Calculated properties

HSE06 hybrid DFT gives Ba3SrZn2P2Sb2 (space group Pm, #6) a V/N of 33.3 A^3/atom.

PET-OMat-S (machine-learned potential) gives Sc4Zr2In2ON (space group I4/mmm, #139) a V/N of 18.0 A^3/atom.

DFT (PBEsol) gives AlInGa2As3Sb (space group Amm2, #38) (+3% biaxial strain in the (001) plane) a V/N of 26.3 A^3/atom.

r2SCAN meta-GGA predicts that Hf2ZrC2N (space group I4mm, #107) has a V/N of 12.4 A^3/atom.